Computed values

orthorhombic BaSrAu₃Al₄As (space group No. 25), m/n superlattice, m = 1, n = 1 by r2SCAN → mean interatomic distance between strontium and its 18 nearest neighbouring atoms 3.512 Å